Simulation summary

Q: What does RPBE ΔSCF on r2SCAN+rVV10 geometries give for an N atom (in C2H6N; bonded to 2 C, and to 2 W of the surface) of the adsorbed product of the step SiMe3* → SiMe2* + Me* (earlier: SiMe3(NMe2) dissociates at its bond to NMe2) on clean W(110) (at a coverage of 0.88/nm²) (remark: its lab check passed, but had no case like this; the product may have lower forms)?
A: The N 1s binding energy (referenced to the Fermi level, calibrated to one measured line) is 398.68 eV.

Q: What does LAK + Landauer transport give for Ru at the [1-10]-tilt Σ11 (113) symmetric grain boundary in fcc Cu (on Cu sites, solute coverage 3.14 atoms/nm²) (remark: the same calculation in r2SCAN missed its lab check on pure metals' clean boundaries; the solute hardly binds there; the solute's site lies off the boundary plane; may not be converged)?
A: The excess specific resistance relative to the clean boundary is 0.504 fΩ m², the RA product is 0.571 fΩ m², the mean electron reflectivity is 39.2 % and the ballistic Landauer conductance per unit area is 0.6870 ×10¹⁵ S/m².

Task: estimate the DFT (PBEsol) result for the band of the symmetric C-H stretch of CH3 bonded to C (one mode per cell) at the reacting site before the step Et* + H* → C2H6 (earlier: C2H6 dissociates at a bond to H) on bare Ru(0001) (1.0 nm² cell) (remark: not checked against measurements).
Answer: integrated IR absorption intensity per cell, polarised along the surface normal 11 km/mol

Task: estimate the rev-vdW-DF2 result for MoB in I41/amd (remark: not checked against measurements).
Answer: Gibbs free energy of formation at 200 °C (harmonic approximation) -0.516 eV/atom, Gibbs free energy of formation at 300 °C (harmonic approximation) -0.516 eV/atom and Gibbs free energy of formation at 400 °C (harmonic approximation) -0.517 eV/atom

Task: estimate the scalar-relativistic Hartree-Fock result for an isolated neutral Y–Pt atom pair (lowest electronic state found, head-on collision, vs. center-of-mass energy) (remark: not checked against measurements; lacks spin-orbit coupling, which matters here).
Answer: apsis of the collision at 1 eV 1.888 Å, apsis of the collision at 3 eV 1.814 Å, apsis of the collision at 10 eV 1.642 Å, apsis of the collision at 30 eV 1.435 Å and apsis of the collision at 100 eV 1.184 Å

Task: estimate the rev-vdW-DF2 result for Sc(MeCp)3 adsorbed on Al/Sc-terminated Al3Sc(111) (remark: this method missed its lab check on binding energies).
Answer: Gibbs adsorption energy within the harmonic approximation at 200 °C and 10 Pa -0.13 eV, Gibbs adsorption energy within the harmonic approximation at 300 °C and 10 Pa 0.18 eV and Gibbs adsorption energy within the harmonic approximation at 400 °C and 10 Pa 0.48 eV

Task: estimate the rev-vdW-DF2//PBE0-D3(BJ) result for the gas-phase reaction Hdmpd → dmpd + H (Hdmpd: 2,4-dimethyl-1,3-pentadiene, dmpd: 2,4-dimethylpentadienyl) (remark: not checked against measurements).
Answer: reaction enthalpy at 298 K 338.7 kJ mol⁻¹

Q: What does transition-state theory on ωB97M-V//r2SCAN+rVV10 give for the reaction Ru(C6H6)(chd·H)* + H2 → Ru(chd·H)(H2)* + C6H6 (with the co-reactant's H-H bond parted) on amorphous Si3N4 with 4.3 NH2 and 4.3 NH per nm², carrying the product of N-H* + Ru(C6H6)(chd) → N-Ru(C6H6)(chd·H)* (1.16 nm² cell, gas at 10 Pa) (remark: not checked against measurements; a lower path may exist; its edge-sharing tetrahedra may be unusually reactive; one patch of a glass that a learned potential made; the precursor's own reaction is doubtful; the slab has a lower form)?
A: The log10 of the site-normalised net rate (s⁻¹) at 150 °C, parallel reactions not considered is -1.9, the log10 of the site-normalised net rate (s⁻¹) at 250 °C, parallel reactions not considered is -0.9, the log10 of the site-normalised net rate (s⁻¹) at 350 °C, parallel reactions not considered is -0.2 and the log10 of the site-normalised net rate (s⁻¹) at 450 °C, parallel reactions not considered is 0.3.

Q: What does ωB97M-V//ωB97X-D3(BJ) give for gaseous ScHCl2 (name: dichlorohydridoscandium) (remark: not checked against measurements)?
A: The ionisation energy (vertical) is 10.92 eV, the AIE (cation rearranges) is 9.12 eV, the vertical electron affinity is 1.30 eV, the adiabatic electron affinity (AEA) is 1.58 eV and the vertical detachment energy (VDE) of the anion is 1.83 eV.

Q: What does RPBE + defect scattering theory give for OsAl in Pm-3m (remark: not checked against measurements; spin-orbit coupling would change it; it's magnetic in only some functionals)?
A: The dilute-limit residual resistivity increase per at.% of excess Os, off-stoichiometry accommodated by Os antisites on the Al sublattice is 6.33 uOhm cm.

Task: estimate the ωB97M-V//ωB97X-D3(BJ) result for cleavage of free WH2Cl⁺ into WH2 and Cl with the charge retained on the Cl fragment (remark: not checked against measurements).
Answer: 0 K dissociation energy 9.07 eV

Task: estimate the HISS result for V_O defect in amorphous In-Ga-Zn oxide, In/Ga/Zn = 3/1/2 (168-atom supercell, sample 6) (remark: a learned potential made the glass; not checked against measurements; the highest saddle's energy is only estimated; corrected for the glass's own relaxation; a lower path may be missing).
Answer: Em (long-range, from the deepest site), q = +2 1.62 eV

Task: estimate the r2SCAN+rVV10 result for a Be-for-W substitution in 2H-WSe2 in P6_3/mmc.
Answer: Bader charge of the Be atom in charge state 0 1.63 e, Bader charge of the Be atom in charge state -1 1.63 e and Bader charge of the Be atom in charge state -2 1.59 e

Q: What does CCSD(T)//PBE0-D3(BJ) give for the gas-phase reaction GeCl3(NHEt) → GeCl3 + NHEt (remark: not checked against measurements)?
A: The bond dissociation energy at 298 K (as an enthalpy) is 338.4 kJ mol⁻¹.

Task: estimate the DFT (PBEsol) result for Au migration by the interstitial mechanism in zinc-blende SiGe in F-43m (an ordered alloy, path: the lowest for long-range travel, charge +1) (remark: a rival form or path lies close; not checked against measurements).
Answer: migration volume ΔVm = ∂Em/∂P -3.1 Å3, strain derivative of the migration barrier for biaxial strain in the (001) plane (tensile positive), minimum over orientations 19 meV/%, biaxial strain sensitivity of the activation energy for migration, (001) plane, tension positive, signed maximum over orientations 20 meV/%, (∂Em/∂ε)_min over orientations, uniaxial stress along [110], tension positive -2 meV/% and max. dE_m/dε over orientations (uniaxial stress ∥ [110], tensile ε > 0) 22 meV/%

Task: estimate the B3LYP-D4/C-PCM with 12 explicit outer waters result for [Zr(C2H5NO2)(OH)2(H2O)4]2+ in water (dodecahedral, singlet, ligand bound by 2 carboxyl O, protonated at amine N; ligand, in any protonation state: glycinate).
Answer: avg. d(Zr–O_carboxyl) 2.386 Å, average Zr–OH bond length 2.021 Å, average Zr–Ow bond distance 2.314 Å, total number of HBs donated to the outer solvating waters 12 and hydrogen-bond number NHB (donor: outer waters, acceptor: solute) 4

Task: estimate the ωB97M-V//ωB97X-D3(BJ) result for the gas-phase fragmentation [AlCl3(OH2)]⁻ (weakly associated fragments) → [AlCl3]⁻ + H2O (remark: not checked against measurements).
Answer: 0 K dissociation energy 0.71 eV

Task: estimate the r2SCAN meta-GGA result for an O atom (bonded to 1 In and 2 Ga; 3.07 Å from the defect) at an O vacancy holding one H (charge +1; as H on metal; the missing O was bonded to 1 Ga and 2 Zn; nearest metals Ga at 1.5 Å, Zn at 2.0 Å, Zn at 2.6 Å, Ga at 2.9 Å and Ga at 2.9 Å) in non-crystalline InGaZnO4 formed by cooling at 3 kelvin per picosecond (remark: not checked against measurements; a learned potential made the glass; includes a lasting rearrangement of the glass; without the cell's charged background, about 0.2 eV higher per unit of positive charge; with the core hole its sign may differ).
Answer: ΔEB(O 1s, initial state) with respect to the pristine-film O average 0.30 eV and initial-state O 1s core-level binding energy shift relative to the same atom in the defect-free structure 0.02 eV

Q: What does r2SCAN+rVV10 give for an Si_Al + C_N complex at the (10-10)-plane 180° domain wall in wurtzite AlN (zigzag 180° wall of IDB* type, supercell charge 0, defect coordinates (0.333, 0.667, 0), (-0.333, 0.333, 0) in the cell of the non-polar parent, A = 93 Å² per defect) (remark: not checked against measurements)?
A: The defect–wall interaction energy, with attraction counted as positive is 0.054 eV and the absolute difference in defect energy between the two domains is 0.000 eV.

Q: What does r2SCAN meta-GGA give for substitutional N on the O site in amorphous In-Zn-O (In:Zn = 1:1) (O site originally coordinated by Zn (1.96 Å) and two In (2.02 and 2.14 Å)) (remark: a learned potential made the glass; not checked against measurements, and a related check on crystals missed; a single hole may be bound too weakly; one site in one model)?
A: The effective U of the defect is 0.58 eV.

Q: What does r2SCAN-D4//ωB97X-D3(BJ) give for the gas-phase dissociation Zr(MeCp)Me(OMe) → ZrMe(OMe) + MeCp (remark: not checked against measurements; a ground state's spin is unsure)?
A: The bond dissociation energy at 0 K is 4.39 eV.

Q: What does transition-state theory on r2SCAN+rVV10 give for the reaction Si-Si + H2O → Si-OH + H-Si of one molecule with one Si-Si bond in hydrogenated a-SiC containing 42 atom % H (Si40C44H60 supercell) (Si–Si scission at a site chosen as representative, 2.4 Å bond, target Si bound to 1 H, 1 C and 2 Si, leaving-group Si to 3 C and 1 Si at 89°, 111° and 119° to the cleaved bond) (remark: not checked against measurements; the glass is a bond-switching model; no tunnelling or back reaction)?
A: The pre-exponential factor including the ZPE term at 900 °C (log10 of the value in s⁻¹) is 11.7.

Q: What does HSE06 ΔSCF on r2SCAN+rVV10 geometries give for a C atom (bonded to O and Ru; one of 3 alike) of intact adsorbed tricarbonyl(2,3-dimethylbutadiene)ruthenium on hydroxylated monoclinic HfO2(-111), with 2.3 terminal OH and 2.3 bridging OH per nm² (coverage 0.76 per nm²) (remark: not checked against measurements; less sure, as electrons probably drifted into a level that the hole pulls down)?
A: The core-level C 1s binding-energy shift (relative to C bonded to O and Ru in gaseous Ru(dmbd)(CO)3) is 0.00 eV.

Q: What does RPBE on r2SCAN+rVV10 geometries give for one K atom on defect-free freestanding single-layer 1T-PtSe2 (remark: the same calculation in r2SCAN+rVV10 missed its lab check; may not be converged)?
A: The ETS − E_free atom for penetration through the sheet is 2.88 eV.

Task: estimate the r2SCAN meta-GGA result for an O atom (of a hydroxyl; neighbours Zn at 2.03 Å (which has 3 O), Zn at 2.08 Å (5 O), Zn at 2.09 Å (4 O), Zn at 2.20 Å (5 O); H at 1.059 Å; 1.06 Å from the defect) at interstitial H (charge -1; as a hydroxyl; nearest metals Zn at 2.3 Å, Zn at 2.4 Å, Zn at 2.5 Å, In at 2.5 Å and Zn at 2.7 Å) in amorphous phase of In-Ga-Zn-O with 2:1:3 cation stoichiometry (remark: not checked against measurements; a learned potential made the glass; it may ionize in a larger cell; metals trap two of the electrons, and in HSE06 such forms are almost never as stable as charge +1; includes a lasting rearrangement of the glass; without the cell's charged background, about 0.2 eV higher per unit of positive charge; with the core hole its sign may differ).
Answer: ΔEB(O 1s, initial state) with respect to the pristine-film O average -0.32 eV and initial-state O 1s core-level binding energy shift relative to the same atom in the defect-free structure 0.41 eV

Q: What does r2SCAN meta-GGA give for the tetragonal P42/nmc phase of ZrO2 with La (12.5% of cation sites) and Ti (6.25% of cation sites), charge-balanced by vacancies on 3.12% of the O sublattice (no applied stress, one SQS realization with cell contents Zr26La4Ti2O62) (remark: the same calculation in r2SCAN+rVV10 missed its lab check; the polar phase is strongly distorted; the tetragonal cell is distorted, and is tetragonal only on average)?
A: The energy relative to the polar orthorhombic Pca2_1 phase is -29.6 meV per formula unit.

Task: estimate the PBEsol on HSE06 geometries result for a lattice vacancy paired with a substitutional O dopant in cubic diamond (C) (defect charge 0, total spin 1, approximate point group C3v) (remark: such values missed their lab check; not corrected for spin contamination).
Answer: spin-spin contribution to the zero-field splitting D 3201 MHz and spin-spin ZFS parameter abs(ESS) 0.00 MHz

Q: What does r2SCAN meta-GGA give for B on Si's site next to interstitial Mn in diamond cubic Si in Fd-3m (charge +1, C3v symmetry, local vibrational mode: the only one)?
A: The harmonic vibrational frequency shift on substituting ¹⁰B for the defect's ¹¹B is 28.2 1/cm and the ²⁸Si→³⁰Si isotope shift of the harmonic frequency for one Si atom 2.10 Å from the defect's B is -1.8 1/cm.

Q: What does ωB97X-D3(BJ) give for gaseous TeH(iPr)⁻ (doublet, in loosely held pieces, anion of: hydrido(isopropyl)tellurium)?
A: The shortest tellurium–hydrogen distance is 1.661 Å.

Task: estimate the DD-PBE0 result for interstitial O in amorphous In-Ga-Zn oxide (In:Ga:Zn = 5:1:3) (at a site where it rests at charge 0 as a peroxide ion, with O bonded to Zn at 2.02 Å, Zn at 2.10 Å, In at 2.23 Å, and O bonded to Zn at 2.00 Å, In at 2.31 Å) (remark: a learned potential made the glass; not checked against measurements, and a related check on crystals missed; a single hole may be bound too weakly; one site in one model).
Answer: (0/-1) charge transition level below the CBM 1.00 eV, (-1/-2) charge transition level below the CBM 1.35 eV, (0/-1) charge transition level above the VBM 1.85 eV and (-1/-2) charge transition level above the VBM 1.50 eV

Q: What does harmonic transition-state theory on r2SCAN+rVV10//rev-vdW-DF2 give for the reaction chain-C6* → CCCC* + C2* on Ir(211) (chain-C6: a chain of bare carbon atoms) (remark: the same calculation in rev-vdW-DF2 missed its lab check on barriers)?
A: The 200 °C forward rate constant, log10(k/s⁻¹) is -1.4, the 300 °C forward rate constant, log10(k/s⁻¹) is 1.3, the 400 °C forward rate constant, log10(k/s⁻¹) is 3.2 and the log10 of the site-normalized backward rate constant in s⁻¹ at unit coverages, 300 °C is -7.8.

Q: What does a collision-limit estimate on ωB97M(2)//PBE0-D3(BJ) give for the gas-phase reaction LaCp2(tBu) → LaCp2 + tBu (remark: not checked against measurements)?
A: The common logarithm of an upper bound on the high-pressure-limit rate constant in s⁻¹ at 200 °C is -5.7, the common logarithm of an upper bound on the high-pressure-limit rate constant in s⁻¹ at 300 °C is -1.3 and the common logarithm of an upper bound on the high-pressure-limit rate constant in s⁻¹ at 400 °C is 1.8.